Calculated properties

zinc-blende ZnS, In on the Zn site (InZn), sublattice concentration 1/16
functional: LDA
net spin magnetic moment per cell: 0.926 μB
maximum local spin moment: 0.388 μB

SiS2-type BeBr₂, Se on the Br site (SeBr), sublattice concentration 1/20
functional: r2SCAN+rVV10
net spin magnetic moment per cell: 1 μB
maximum local spin moment: 0.511 μB

TiO₂ (C2), N on the O site (NO) (site 3 of 5), sublattice concentration 1/16
functional: revTPSS
net spin magnetic moment per cell: 1 μB
maximum local spin moment: 0.541 μB

rock-salt BaS (Fm3̄m), N on the S site (NS), with 25% nitrogen
functional: PBE+D3
net spin magnetic moment per cell: 1 μB
maximum local spin moment: 0.332 μB

TiPBr (P3m1), Si substituting for P, 1 in 9
functional: rVV10
net spin magnetic moment per cell: 1 μB
maximum local spin moment: 0.153 μB

BaHfO₂S (P4mm), Fe on the Hf site (FeHf), sublattice concentration 1/8
functional: PBEsol
net spin magnetic moment per cell: 4 μB
maximum local spin moment: 2.739 μB

GeSi₃O₈ (Cmmm), Ag on the Si site (AgSi) (site 2 of 2), sublattice concentration 1/6
functional: mBJ
remark: doubtful: the moment doesn't fit the electron count, so bands are partly filled on this k-mesh
net spin magnetic moment per cell: 0.500 μB
maximum local spin moment: 0.159 μB

La3ScO6 (Amm2), F substituting for O (next to 5 La, 2 O and 1 Sc), 16.7% F
functional: TPSS
net spin magnetic moment per cell: 1 μB
maximum local spin moment: 0.099 μB